r2SCAN+U run on ferric orthophosphate (FePO4) (I-4) finished: crystal density = 2.52 g/cm³, E_hull (compound itself excluded from the hull) = 28 meV per atom [expt.: FePO4 (phase not stated): density = 3.04 g/cm³]
r2SCAN+rVV10 run on Li2Mn3Te4 (P-3m1) finished: crystal density = 4.88 g/cm³, E_hull (compound itself excluded from the hull) = 39 meV per atom, cohesive energy of the solid = 3.36 eV per atom
r2SCAN+rVV10 run on Y2CsAsS2 (P-3m1) finished: crystal density = 4.55 g/cm³, E_hull (compound itself excluded from the hull) = 8 meV per atom, cohesive energy of the solid = 5.17 eV per atom
r2SCAN+D4 run on GaYTe2 (P-3m1) finished: crystal density = 5.41 g/cm³, E_hull (compound itself excluded from the hull) = 145 meV per atom, density of states at the Fermi level = 0.04 per eV per atom
r²SCAN run on GaAuCs (I-42m) finished: crystal density = 6.41 g/cm³, E_hull (compound itself excluded from the hull) = 131 meV per atom, cohesive energy of the solid = 2.53 eV per atom
GGA-PBEsol run on CdNi4Sm (F-43m) finished: crystal density = 9.75 g/cm³, density of states at the Fermi level = 0.72 per eV per atom
r2SCAN+U run on TiCl2 (P-3m1) finished: crystal density = 2.69 g/cm³, E_hull (compound itself excluded from the hull) = -88 meV per atom [expt.: density = 3.13 g/cm³ (298 K)]
GGA-PBE run on TiSc (P-6m2) finished: crystal density = 3.75 g/cm³, E_hull (compound itself excluded from the hull) = 98 meV per atom, cohesive energy of the solid = 4.60 eV per atom, density of states at the Fermi level = 1.59 per eV per atom
r2SCAN+D4 run on C2H5O3Br (P1), no spin finished: crystal density = 2.14 g/cm³
r²SCAN run on Pt5ScP (P4/mmm) finished: crystal density = 16.06 g/cm³, E_hull (compound itself excluded from the hull) = -66 meV per atom, cohesive energy of the solid = 6.03 eV per atom, density of states at the Fermi level = 0.17 per eV per atom
r²SCAN run on Zn4V2O (R-3m) finished: crystal density = 7.07 g/cm³, E_hull (compound itself excluded from the hull) = 79 meV per atom, cohesive energy of the solid = 3.22 eV per atom, density of states at the Fermi level = 0.19 per eV per atom
r²SCAN run on CdTi2C MAX phase finished: crystal density = 6.13 g/cm³, E_hull (compound itself excluded from the hull) = 14 meV per atom, cohesive energy of the solid = 5.14 eV per atom, density of states at the Fermi level = 0.46 per eV per atom
r2SCAN+U run on Sr4FeO5 (Immm) finished: crystal density = 5.06 g/cm³, E_hull (compound itself excluded from the hull) = 15 meV per atom
r²SCAN run on Sn2InSc (P4/mmm) finished: crystal density = 6.93 g/cm³, E_hull (compound itself excluded from the hull) = 83 meV per atom, cohesive energy of the solid = 3.52 eV per atom, density of states at the Fermi level = 0.44 per eV per atom
r²SCAN run on Sc5Sn3 (P63/mcm) finished: crystal density = 5.15 g/cm³, E_hull (compound itself excluded from the hull) = -82 meV per atom, cohesive energy of the solid = 4.49 eV per atom, density of states at the Fermi level = 0.62 per eV per atom
GGA-PBE run on witherite (barium carbonate) finished: crystal density = 4.16 g/cm³, E_hull (compound itself excluded from the hull) = -363 meV per atom, cohesive energy of the solid = 6.11 eV per atom [expt.: density = 4.308 g/cm³ (witherite, 299 K, X-ray cell volume)]
r²SCAN run on Zn3Pt2Ca (Cmcm) finished: crystal density = 9.34 g/cm³, cohesive energy of the solid = 3.58 eV per atom, density of states at the Fermi level = 0.27 per eV per atom
r2SCAN+U run on Co2LaRaO5 (C2/m) finished: crystal density = 7.39 g/cm³, E_hull (compound itself excluded from the hull) = -7 meV per atom
GGA-PBE run on NbSnS2 (P63/mmc) finished: crystal density = 5.34 g/cm³, E_hull (compound itself excluded from the hull) = -5 meV per atom, cohesive energy of the solid = 4.97 eV per atom, density of states at the Fermi level = 0.282 per eV per atom [expt.: density = 5.51 g/cm³ (X-ray density, X-ray powder diffraction)]
GGA-PBEsol run on RuV3Sc2 (R-3m) finished: crystal density = 5.97 g/cm³, density of states at the Fermi level = 2.13 per eV per atom
r2SCAN+rVV10 run on NbTl3Te4 (I-43m) finished: crystal density = 7.13 g/cm³, E_hull (compound itself excluded from the hull) = 36 meV per atom, cohesive energy of the solid = 3.36 eV per atom
r²SCAN run on BaCu3O4 (Cmmm) finished: crystal density = 5.44 g/cm³, E_hull (compound itself excluded from the hull) = -4 meV per atom, cohesive energy of the solid = 4.44 eV per atom
r2SCAN+rVV10 run on MoVNaO6 (Cm) finished: crystal density = 3.90 g/cm³, cohesive energy of the solid = 5.58 eV per atom
r2SCAN+U+rVV10 run on Fe2(OH)2F4·3H2O (C2) finished: crystal density = 2.69 g/cm³, E_hull (compound itself excluded from the hull) = 24 meV per atom